{"compound": "clean Cu(111)", "system": "reaction [C2F3O2]* + Ru(tmm)(CO)3 → [C2F3O2]Ru(tmm)(CO)2* + CO (Ru(tmm)(CO)3 = tricarbonyl(trimethylenemethane)ruthenium) at a full inhibitor layer of CF3COOH (bound by CF3COOH → C2O2F3* + ½ H2; 6.1 per nm²), less one molecule per cell,, in-plane cell area 1.48 nm², pressure of the gas 10 Pa", "method": "transition-state theory on optB88-vdW//r²SCAN+rVV10", "remark": "not checked against measurements; a higher saddle may lie on the way; no saddle was found; the products lie above the transition state; with estimated vibrations", "log10 of the probability of reaction per gas-surface collision at 250 °C": -20.3}
{"compound": "hydroxylated (-111) surface of monoclinic HfO2 with terminal and bridging OH coverages of 2.3 and 2.3 nm⁻², respectively", "system": "reaction [C4H9S]* + MoO2Cl2 → Cl* + [C4H9S]MoO2Cl at a full inhibitor layer of butanethiol (bound by BuSH + OH* → C4H9S* + H2O; 3.8 per nm²), in-plane cell area 1.31 nm², pressure of the gas 10 Pa", "method": "transition-state theory on ωB97M-V//r²SCAN+rVV10", "remark": "not checked against measurements; a higher saddle may lie on the way; its electronic state is in doubt; no saddle was found; the products lie above the transition state; with estimated vibrations", "log10 of the probability of reaction per gas-surface collision at 400 °C": -1.9}
{"compound": "pristine TiN(100)", "system": "reaction MoCl5 → MoCl4* + Cl* at a full inhibitor layer of phenol (bound by phenol → C6H5O* + ½ H2; 5.6 per nm²), in-plane cell area 1.78 nm², pressure of the gas 10 Pa", "method": "transition-state theory on rev-vdW-DF2//r²SCAN+rVV10", "remark": "not checked against measurements; from a constrained structure, not a true saddle; the top may be a constrained point on the way into the layer; with estimated vibrations", "log10 of the probability of reaction per gas-surface collision at 400 °C": -38.2}
{"compound": "clean W(110)", "system": "reaction [C4H9S]* + MoCl5 → Cl* + [C4H9S]MoCl4 at a full inhibitor layer of butanethiol (bound by BuSH → C4H9S* + ½ H2; 6.1 per nm²), in-plane cell area 1.48 nm², pressure of the gas 10 Pa", "method": "transition-state theory on optB88-vdW//r²SCAN+rVV10", "remark": "not checked against measurements; each molecule is taken to wait as the bound ion; from a constrained structure, not a true saddle; the top may be a constrained point on the way into the layer; with estimated vibrations", "log10 of the probability of reaction per gas-surface collision at 400 °C": -21.0}